LDA on rescaled PBEsol geometries gives the [-12-10]-oriented step edge, as found on vicinal surfaces inclined toward (0001), on the (10-11) face of cobalt [No. 194] (unreconstructed, terrace ending in a close pair of planes, one layer high, from the vicinal (10-12) surface with terraces 5.5 Å wide, lowest-energy edge termination in PBEsol, whose least coordinated atom is Co with 7 neighbours) (remark: such dipoles came out smaller than the few measured ones) a step dipole moment per period (positive if it lowers the work function) of 0.130 D.
LDA on rescaled PBEsol geometries predicts that the open step along [11-2] on the Ti-ended (111) surface of TiN [Fm-3m] (unreconstructed, one layer high, from the vicinal (153) surface with terraces 4.5 Å wide, lowest-energy edge termination in PBEsol at midway chemical potentials, whose least coordinated atom is Ti with 3 neighbours, with 1 more N atom per period than the crystal and its terraces would have) (remark: such dipoles came out smaller than the few measured ones) has a step dipole moment per period (positive if it lowers the work function) of 0.930 D.